formula, space group, case, theory, remark, surface energy [J/m2]
ordered ZnS0.5Se0.5(11-20) surface, R3m, film 3.9 angstroms in thickness, PW91, doubtful: it includes the strain energy of another functional's geometry, 0.3
ZnAs, Pbca, "(001) surface, 11.5 Å film", BLYP+D3, -, 0.9
In3Al2AsSb4(11-20) surface, R3m, film 4.4 angstroms in thickness, PBE+D3(BJ), doubtful: it includes the strain energy of another functional's geometry, 0.5
NiBi2(001) surface, C2/m, film 5.5 angstroms in thickness, DFT-PBE, -, 0.3
ordered Mg0.5Zn0.5O(11-20) surface, R-3m, film 6.0 angstroms in thickness, SevenNet-l3i5+D3(BJ) (machine-learned potential), -, 2.1
LaScSi(100) surface, I4/mmm, film 8.7 angstroms in thickness, DFT-PBE, -, 1.1
ordered Hf0.25Ti0.75(100) surface, Imm2, film 4.5 angstroms in thickness, DFT-PBEsol, -, 2.0
δ-WN(11-20) surface, -, film 5.7 angstroms in thickness, MACE-MPA-0 (machine-learned potential), -, 2.1
ordered Cs0.5Na0.5F(11-20) surface, R-3m, film 7.6 angstroms in thickness, PET-MAD-S 1.6+D3(BJ) (machine-learned potential), -, 0.3
TiRuNiAl(110) surface, P4mm, film 8.6 angstroms in thickness, DFT-PBEsol, -, 2.1
PtCu2, I4/mmm, "(001) surface, 4.9 Å film", MEAM (force field), -, 1.2
thortveitite-type In2Ge2O7, C2/m, "(110) surface, 10.6 Å film", optB88-vdW, doubtful: it includes the strain energy of another functional's geometry, 1.0
LiSn(110) surface, P2/m, film 5.4 angstroms in thickness, DFT-PBE, -, 0.4
Ga2NP(11-20) surface, R3m, film 7.0 angstroms in thickness, vdW-DF-cx, doubtful: it includes the strain energy of another functional's geometry, 0.7
AuAg3, P63/mmc, "(0001) surface, 9.4 Å film", DFT-PBEsol, -, 1.0
ordered Zr0.5Ti0.5O2(100) surface, Pmma, film 3.9 angstroms in thickness, r2SCAN+rVV10, -, 0.9